Computed values

crystal; symmetry; method; band gap E_g neglecting spin-orbit coupling (r2SCAN) [eV]
ordered AgI0.5Cl0.5; I-42d; r²SCAN; 1.70